Simulation summary

Formula, System, Method, Remark, Result
B3 (zinc blende) Al0.75Sc0.25N containing 18.8 at.% substitutional Be (cation-site basis) and 6.25% compensating V_N (N-site basis), "fully relaxed Al27Sc12Be9N45 supercell, one special quasi-random structure", r2SCAN+rVV10, not checked against measurements, lattice constant a 4.405 Å
O at a subsurface interstitial site of Pt(111), "O in its lowest-energy position at 2.15–4.3 Å depth, 2.1 atoms nm⁻²", r2SCAN+rVV10 on rescaled rev-vdW-DF2 geometries, the same calculation in rev-vdW-DF2 missed its lab check on pure metals, "E_abs (O reference: H2O(g) − H2(g), exothermic if < 0) 3.72 eV; energy with respect to surface-adsorbed O 2.66 eV"